First-principles data

Task: estimate the WC result for N substituting for O (site 5 of 5) in Pb2HfSnO6 (Amm2) (16.7% N).
Answer: total magnetization of the cell 1 μ_B and maximum spin magnetic moment on a single atom 0.265 μ_B

Task: estimate the GGA-PBE result for trigonal SrCd2As2(10-11) surface (P-3m1) (thickness t = 6.8 Å).
Answer: calculated bandgap 0.7 eV

Q: What does PBEsol0 give for a neutral silicon monovacancy (site 4 of 5) in monoclinic ordered Ge0.5Si2.5N4 (Pm) (28-site supercell)?
A: The calculated largest gap near EF is 3.226 eV, the calculated highest occupied to lowest unoccupied eigenvalue gap is 0.000 eV, the total magnetization of the cell is 4 μ_B and the maximum spin magnetic moment on a single atom is 0.718 μ_B.

Task: estimate the MACE-MPA-0 (machine-learned potential) result for the (100) surface of HfO2 (P42/nmc) (10.8 Å film) (remark: doubtful: the cells may differ in a second way, such as a distortion that only some of them made, so their differences needn't come from the stated change).
Answer: E_surf 1.0 J/m^2

Task: estimate the RPBE result for a neutral indium monovacancy (site 2 of 3) in monoclinic ordered In0.5Ga0.5P (Pm) (24-atom supercell, referenced to the pure elements) (remark: doubtful: it includes the strain energy of another functional's geometry).
Answer: E_f 3.1 eV

Task: estimate the SevenNet-0 (machine-learned potential) result for tetragonal TiIrO4(100) surface (I-4m2) (thickness t = 3.9 Å).
Answer: E_surf 0.5 J/m^2

Task: estimate the rev-vdW-DF2 result for a slab cut parallel to the (010) plane of YScInN3 (thickness ≈ 7 Å, indices referred to the ordered cell, Ga substituted for the outermost Y).
Answer: VBM depth below vacuum 4.9 eV

Q: What does optB88-vdW give for rhombohedral ordered Cd0.2Zn0.8Se0.6Te0.4(11-20) surface (R3m) (thickness t = 8.3 Å)?
A: The VBM depth below vacuum is 5.5 eV.

Task: estimate the GGA-PBEsol result for a phosphorus-on-boron substitution in tetragonal Nb3B2 (P4/mbm) (sublattice concentration 1/12).
Answer: density of states N(E) averaged over approximately EF ± 0.4 eV 0.303 states/eV per atom

Q: What does MACE-MPA-0+D3(BJ) (machine-learned potential) give for a sheet of Zr2SSe3 (Cm) (1 layer)?
A: The formation energy per atom is -1.3 eV per atom.

Q: What does LDA give for GeBi2I2 (R-3m)?
A: The formation energy per atom is -0.3 eV per atom.

Task: estimate the GGA-PBE result for a scandium-on-zirconium substitution (site 2 of 2) in orthorhombic ordered Zr1.5Ti0.5N (Amm2) (sublattice concentration 1/12).
Answer: density of states N(E) averaged over approximately EF ± 0.4 eV 0.557 states/eV per atom